- ZnMg3Ca (P21/m): r2SCAN shortest interatomic distance 2.765 Å
- Y2ScAlN4 (C2/m), (010) surface, 6.5 Å film: PBEsol shortest interatomic distance 1.849 Å
- HgNaRbF6 (11-20) surface (P312), 8.8 Å slab: r2SCAN (remark: doubtful: the cells may differ in a second way, such as a distortion that only some of them made, so their differences needn't come from the stated change) shortest interatomic distance 1.928 Å
- sodium tetrahydridoborate (110) surface (P42/nmc), 9.0 Å slab: HSE06 shortest interatomic distance 1.220 Å
- Zn2RuLa4 (C2/m): r2SCAN shortest interatomic distance 2.473 Å
- CdMg2N2 (I4/mmm): r2SCAN (remark: doubtful) shortest interatomic distance 2.065 Å
- InGa4As5 (Cm): HSE06 shortest interatomic distance 2.451 Å
- Sn2Pb3Se2Te3 (C2/m): r2SCAN shortest interatomic distance 3.011 Å
- AgZnGaSe3 (Cm): HSE06 shortest interatomic distance 2.363 Å
- ZnHgMgTe3 (Cm): HSE06 shortest interatomic distance 2.658 Å
- AuCsSe2S (C2/c): HSE06 shortest interatomic distance 2.237 Å
- Cu2RuSc8 (C2/m): r2SCAN shortest interatomic distance 2.567 Å